{"compound": "SrLaCuTe2S", "space_group": "Cmcm", "method": "r2SCAN+rVV10", "m_e* along a [m_0]": 0.36, "electron effective mass along the b axis [m_0]": 0.70, "electron m* (∥ c) [m_0]": 0.89}
{"compound": "CuMoO4", "space_group": "P-1, triclinic", "method": "r2SCAN+U", "mean Cu spin magnetic moment including the spin polarization it induces [Bohr magnetons]": 1}
{"compound": "YHf4S8", "space_group": "R-3m", "method": "DFT-r2SCAN", "shear elastic modulus [GPa]": 44.0, "tensile modulus [GPa]": 108, "lateral contraction ratio ν": 0.22, "density ρ [g/cm^3]": 6.12, "B [GPa]": 61.7, "A^U": 0.87}
{"compound": "Sr8PtSi2O14", "space_group": "C2, monoclinic", "method": "DFT-r2SCAN", "electron DOS mass m_de [m_0]": 7.0, "effective conduction band density of states (300 K) [per cm³]": 4.6e+20, "spacing of the two lowest CBs [eV]": 0.61, "m_h* [m_0]": 5.4, "density of states effective mass of holes [m_0]": 10, "effective valence band density of states (300 K) [per cm³]": 8.2e+20}